Calculated properties

a-In–Ga–Zn–O with cation ratio In:Ga:Zn = 3:1:1, In atom (bonded to 6 O; 3.70 Å from the defect) at interstitial H (charge -1; as H on metal; nearest metals In at 1.8 Å, Ga at 1.9 Å, In at 2.8 Å, In at 3.0 Å and In at 3.2 Å) by HSE06 on r²SCAN geometries (remark: such values missed their lab check, which had only other elements; a learned potential made the glass; usually not the lowest form at this charge) => ¹¹⁵In quadrupole coupling C_Q (eQV_zz/h) 125 MHz
a-In–Ga–Zn–O with cation ratio In:Ga:Zn = 2:1:3, In atom (bonded to 6 O; 3.24 Å from the defect) at interstitial H (charge -1; as H on metal; nearest metals In at 1.8 Å, In at 2.5 Å, In at 2.9 Å, In at 3.2 Å and Zn at 3.3 Å) by HSE06 on r²SCAN geometries (remark: such values missed their lab check, which had only other elements; a learned potential made the glass; usually not the lowest form at this charge) => ¹¹⁵In quadrupole coupling C_Q (eQV_zz/h) 142 MHz
low-density amorphous InGaZnO₄ (4.75 g/cm³), In atom (bonded to 6 O; 2.82 Å from the defect) at interstitial H (charge -1; as a hydroxyl; nearest metals In at 2.7 Å, In at 2.8 Å, In at 2.8 Å, Ga at 2.8 Å and Ga at 2.9 Å) by LAK on r²SCAN geometries (remark: such values missed their lab check, which had only other elements; a learned potential made the glass; it may ionize in a larger cell; metals trap two of the electrons, and in HSE06 such forms are almost never as stable as charge +1; includes a lasting rearrangement of the glass) => ¹¹⁵In quadrupole coupling C_Q (eQV_zz/h) 190 MHz
indium gallium oxide (amorphous, 3 In per 1 Ga), In atom (bonded to 6 O at 2.13 to 2.22 Å), defect-free, quenched sample 4 by LAK on r²SCAN geometries (remark: such values missed their lab check, which had only other elements; a learned potential made the glass) => ¹¹⁵In quadrupole coupling C_Q (eQV_zz/h) 72 MHz